Calculated properties

Ag3I2ClBr6 [C2/m, no. 12]
functional: r2SCAN+D3(BJ)
remark: doubtful
me*: 0.49 m₀

TiRh3 [P63/mmc], Au substituting for Rh, 1 in 18
functional: r²SCAN
mean density of states in a window of roughly ±0.4 eV centred on EF: 0.814 states/eV per atom

RaI4 [P-1, no. 2], S dopant on an I site (S_I) (site 2 of 4), 1-in-24 replacement
functional: GGA-PBEsol
substitution energy E_sub: 1.60 eV

MgAg2Cu, thin film exposing the (110) face, ≈11 Å thick, Ag → Au substitution at the outermost Ag sites
functional: HSE
mean density of states in a window of roughly ±0.2 eV centred on EF: 0.251 states/eV per atom

CaNiSb2 [P4/nmm, no. 129], (100) slab, film thickness 4.3 Å
functional: GGA-PBEsol
surface energy σ: 0.70 J m-2

TaGaOCl4 [C2, no. 5], two-dimensional structure, 2 layers thick
functional: r²SCAN
ionization potential (IP): 7.14 eV

MoSi2C3 [P6_3mc, no. 186], neutral C antisite on the Si site (C_Si) (site 1 of 2), 48-atom cell, chemical potentials of the pure elements
functional: rev-vdW-DF2
remark: doubtful: it includes the strain energy of another functional's geometry
defect formation energy: 3.63 eV

Sr2Ag2ZrSe4S [Cm, no. 8]
functional: OFR2
remark: doubtful: it includes the strain energy of another functional's geometry
E_mix (ref. Sr2Ag2ZrS5 and Sr2Ag2ZrSe5, both C2/m): 3.180 meV atom⁻¹

Nb5Sn [C2/m, no. 12], Al dopant on a Sn site (Al_Sn), 1-in-4 replacement
functional: vdW-DF2
mean density of states in a window of roughly ±0.4 eV centred on EF: 0.959 states/eV per atom

VNCl4 [P-1, no. 2], O dopant on a N site (O_N), 1-in-6 replacement
functional: r2SCAN+D3(BJ)
a: 5.907 Å
b-axis lattice constant: 7.193 Å
c: 7.436 Å
mean distance between the dopant and its 2 nearest neighbours: 1.672 Å
volumetric strain based on volume per atom: -0.318 %

MnFe3CoNi [P4mm, no. 99]
functional: MEAM (force field)
G_Hill: 56.35 GPa
Hill-averaged Young's modulus: 152.9 GPa
elastic stiffness constant C11: 293.1 GPa
elastic stiffness constant C12: 85.69 GPa
elastic stiffness constant C13: 153.8 GPa
elastic stiffness constant C33: 226.1 GPa

Fe3PdNi4 [Pmma, no. 51], Ru dopant on a Fe site (Ru_Fe) (site 3 of 3), 1-in-12 replacement
functional: LDA
remark: doubtful: it includes the strain energy of another functional's geometry
substitution energy E_sub: 0.80 eV

HgZn2S3 [Cmc21]
functional: r2SCAN+D4
calculated smallest direct gap: 1.271 eV

LaPd2O4 [I4_1/a, no. 88], neutral La-site vacancy (V_La), supercell size: 28 atoms
functional: LAK
mean density of states in a window of roughly ±0.4 eV centred on EF: 0.716 states/eV per atom

ordered Sn0.125Si0.875 [P2_1/m, no. 11], Al dopant on a Sn site (Al_Sn), 12.5% Al doping
functional: GGA-PBEsol
mean density of states in a window of roughly ±0.4 eV centred on EF: 0.142 states/eV per atom

Sr6SiSn2 [P31m, no. 157]
functional: HSE
remark: doubtful: the k-points may have missed a band edge, or a crossing of bands
calculated ε(lowest unoccupied) − ε(highest occupied): 0.030 eV

LuPb2 [I4/mmm, no. 139], (100) slab, film thickness 11.5 Å
functional: HSE
calculated E_gap: 0.00 eV

Ga8N3P3Sb2 [Pm, no. 6], neutral Ga antisite on the Sb site (Ga_Sb) (site 1 of 2), 32-atom cell, chemical potentials of the pure elements
functional: SCAN+rVV10
remark: doubtful: it includes the strain energy of another functional's geometry
defect formation energy: 0.44 eV

Ti3Nb2Cr2 [C2/m, no. 12]
functional: r²SCAN
E_form: 0.16 eV/atom

FeGa [R-3m], Bi substituting for Fe (site 1 of 3), 1 in 13
functional: r2SCAN+rVV10
mean density of states in a window of roughly ±0.4 eV centred on EF: 0.492 states/eV per atom
spin polarization near the Fermi level: -38.26 %
net spin magnetic moment per cell: 28.28 μB
largest single-site spin moment (m_max): 2.604 μB

Mn2Ga2Sn, (0001) film, about 15 Å thick (on the ordered crystal's own axes), with Cd for the outermost Ga
functional: vdW-DF2
electron work function: 4.28 eV

Mg8Ga2SnPb [I4/mmm, no. 139]
functional: MS-PBEl
E_form: -0.10 eV/atom

La3Al2 [P4/mbm, no. 127], Sr dopant on a La site (Sr_La) (6-fold site), 1-in-18 replacement
functional: GGA-PBEsol
mean density of states in a window of roughly ±0.4 eV centred on EF: 1.284 states/eV per atom

HfTaB4 [P6/mmm, no. 191], vanadium dopant on a Hf site, 1-in-4 replacement
functional: r²SCAN
mean density of states in a window of roughly ±0.4 eV centred on EF: 0.249 states/eV per atom
spin polarization near the Fermi level: 12.58 %

Ta2NbC3 [Cmcm]
functional: GGA-PBEsol
mean density of states in a window of roughly ±0.4 eV centred on EF: 0.316 states/eV per atom

Hf3S2Se3Te [Cm, no. 8], neutral Te self-interstitial (Te_i), supercell size: 27 atoms
functional: rVV10
mean density of states in a window of roughly ±0.4 eV centred on EF: 0.106 states/eV per atom

V2MnPd6 [C2/m]
functional: TM
remark: doubtful
magnetization M: 0.32 μ_B/atom

Rb2AuCl [R-3m, no. 166], Br dopant on a Cl site (Br_Cl), 1-in-7 replacement
functional: HSE
a: 4.857 Å
c: 24.28 Å
mean distance between the dopant and its 6 nearest neighbours: 3.455 Å
volumetric strain based on volume per atom: 1.065 %

CrNi5Zn4 [P4/mmm, no. 123], (110) slab, film thickness 5.5 Å
functional: r2SCAN+rVV10
remark: doubtful: it includes the strain energy of another functional's geometry
surface energy σ: 2.11 J m-2

CsLiCdO2 [P-1]
functional: GGA-PBEsol
remark: doubtful: it relaxed to a cell whose proportions differ from the given one's by over 8%
transverse sound velocity vt of the polycrystalline aggregate: 1.590 km/s
θD from the mean sound velocity: 207.3 K

PbCdOCl2 [P21/c], (010) surface, 12.0 Å film
functional: HSE
ionization potential (IP): 7.84 eV

CaP4 [P2_1/c, no. 14], (010) slab, film thickness 10.3 Å
functional: HISS
ionization potential (IP): 5.07 eV